First-principles data

Y4GaSn3 in No. 25 was studied in r²SCAN, where its nearest neighbours (Ga–Sn) equals 2.82 Å, its nearest neighbours (Sn–Sn) equals 2.97 Å, its nearest neighbours (Y–Ga) equals 3.03 Å and its nearest neighbours (Y–Sn) equals 3.09 Å.

Y4AuTe3 in No. 65 was studied in r²SCAN+rVV10, where its nearest neighbours (Y–Au) equals 2.90 Å and its nearest neighbours (Y–Te) equals 3.05 Å.

Sr2CoFeO6 in No. 139 was studied in r²SCAN+U, where its nearest neighbours (Co–O) equals 1.79 Å, its nearest neighbours (Fe–O) equals 1.87 Å and its nearest neighbours (Sr–O) equals 2.71 Å.

Within r²SCAN, Ti2InAl in P4/mmm is found to have a nearest neighbours (Ti–Al) of 2.81 Å and a nearest neighbours (In–In) of 2.90 Å.